| crystal | case | functional | remark | result |
|---|---|---|---|---|
| low-density amorphous InGaZnO4 (5.53 g/cm³) | O atom (bonded to 3 In and 1 Zn; 3.64 Å from the defect) at an O vacancy (charge 0; the missing O was bonded to 3 In and 1 Zn; nearest metals In at 1.7 Å, Zn at 2.0 Å, In at 2.5 Å, In at 2.9 Å and In at 2.9 Å) | r2SCAN meta-GGA | such values missed their lab check; a learned potential made the glass; the sign means little, as η is near 1 | ¹⁷O quadrupole coupling constant (C_Q) 2.14 MHz; EFG asymmetry parameter η 0.96 |
| amorphous In-Ga-Zn-O (In:Ga:Zn = 10:1:1) | O atom (bonded to 3 In; 1.92 Å from the defect) at interstitial H (charge -1; as a hydroxyl; nearest metals Ga at 2.4 Å, In at 2.8 Å, In at 3.0 Å, In at 3.1 Å and In at 3.1 Å) | HSE06 on r2SCAN geometries | such values missed their lab check; a learned potential made the glass; metals trap two of the electrons, and in HSE06 such forms are almost never as stable as charge +1; includes a lasting rearrangement of the glass | ¹⁷O quadrupole coupling constant (C_Q) 3.91 MHz |
| amorphous Ga-Zn oxide (Ga:Zn = 5:1) | O atom (bonded to 2 Ga and 1 Zn at 1.82 to 1.90 Å), defect-free, quenched sample 1 | HSE06 on r2SCAN geometries | such values missed their lab check; a learned potential made the glass | ¹⁷O quadrupole coupling constant (C_Q) 6.20 MHz |
| amorphous In-Ga-Zn oxide (In:Ga:Zn = 1:3:2) | O atom (bonded to 2 Ga and 1 Zn; 2.87 Å from the defect) at interstitial H (charge -1; as a hydroxyl; nearest metals Ga at 2.4 Å, Zn at 2.5 Å, Zn at 2.5 Å, Zn at 2.7 Å and Ga at 2.7 Å) | LAK on r2SCAN geometries | such values missed their lab check; a learned potential made the glass; metals trap two of the electrons, and in HSE06 such forms are almost never as stable as charge +1; includes a lasting rearrangement of the glass | ¹⁷O quadrupole coupling constant (C_Q) 4.47 MHz |
| amorphous gallium zinc oxide with an atomic Ga:Zn ratio of 2:1 | O atom (bonded to 4 Ga; 3.46 Å from the defect) at an O vacancy holding two H (charge +2; as one H on metal and a hydroxyl; the missing O was bonded to 3 Ga; nearest metals Ga at 1.6 Å, Ga at 2.0 Å, Ga at 2.3 Å, Zn at 3.1 Å and Ga at 3.2 Å) | LAK on r2SCAN geometries | such values missed their lab check; a learned potential made the glass | ¹⁷O quadrupole coupling constant (C_Q) 2.68 MHz |
| amorphous indium gallium oxide with an atomic In:Ga ratio of 1:1 | O atom (bonded to 3 In and 1 Ga; 3.72 Å from the defect) at interstitial H (charge +1; as a hydroxyl; nearest metals Ga at 2.4 Å, Ga at 2.5 Å, In at 2.5 Å, In at 2.6 Å and Ga at 3.1 Å) | r2SCAN meta-GGA | such values missed their lab check; a learned potential made the glass | ¹⁷O quadrupole coupling constant (C_Q) -1.66 MHz; EFG asymmetry parameter η 0.43 |
| amorphous In-Ga oxide (In:Ga = 1:2) | O atom (bonded to 1 In and 3 Ga; 3.05 Å from the defect) at an O vacancy holding two H (charge +2; as one H on metal and a hydroxyl; the missing O was bonded to 1 In and 2 Ga; nearest metals Ga at 1.8 Å, In at 2.1 Å, Ga at 2.2 Å, In at 3.3 Å and Ga at 3.6 Å) | LAK on r2SCAN geometries | such values missed their lab check; a learned potential made the glass; the structure isn't a minimum in HSE06 | ¹⁷O quadrupole coupling constant (C_Q) 2.24 MHz |
| amorphous indium gallium oxide with an atomic In:Ga ratio of 3:1 | O atom (bonded to 2 In and 1 Ga; 3.12 Å from the defect) at an O vacancy (charge +2; the missing O was bonded to 3 In; nearest metals In at 2.3 Å, In at 2.5 Å, In at 2.6 Å, In at 2.6 Å and Ga at 3.5 Å) | LAK on r2SCAN geometries | such values missed their lab check; a learned potential made the glass; the sign means little, as η is near 1 | ¹⁷O quadrupole coupling constant (C_Q) -4.44 MHz |
| amorphous In-Ga-Zn-O (In:Ga:Zn = 5:1:3) | O atom (bonded to 4 In at 2.10 to 2.23 Å), sample 1, generated by quenching, no defect introduced | HSE06 on r2SCAN geometries | such values missed their lab check; a learned potential made the glass | ¹⁷O quadrupole coupling constant (C_Q) 2.56 MHz |
| amorphous In-Ga-Zn oxide (In:Ga:Zn = 4:1:1) | O atom (bonded to 4 In; 3.27 Å from the defect) at an O vacancy holding one H (charge +1; as H on metal; the missing O was bonded to 2 In and 1 Ga; nearest metals In at 2.0 Å, In at 2.2 Å, Ga at 2.9 Å, In at 3.3 Å and In at 3.9 Å) | r2SCAN meta-GGA | such values missed their lab check; a learned potential made the glass; includes a lasting rearrangement of the glass | ¹⁷O quadrupole coupling constant (C_Q) 2.63 MHz; EFG asymmetry parameter η 0.58 |
| amorphous In-Ga-Zn-O (In:Ga:Zn = 2:2:1) | O atom (bonded to 1 In, 1 Ga and 1 Zn at 1.83 to 2.10 Å), sample 2, generated by quenching, no defect introduced | r2SCAN with semicore states | such values missed their lab check; a learned potential made the glass | ¹⁷O quadrupole coupling constant (C_Q) 3.67 MHz |
| amorphous In-Ga-Zn-O (In:Ga:Zn = 4:2:3) | O atom (bonded to 2 In, 1 Ga and 1 Zn; 2.60 Å from the defect) at interstitial H (charge -1; as H on metal; nearest metals In at 1.8 Å, Zn at 1.8 Å, Ga at 2.8 Å, In at 2.9 Å and Zn at 3.0 Å) | HSE06 on r2SCAN geometries | such values missed their lab check; a learned potential made the glass; usually not the lowest form at this charge | ¹⁷O quadrupole coupling constant (C_Q) 2.59 MHz |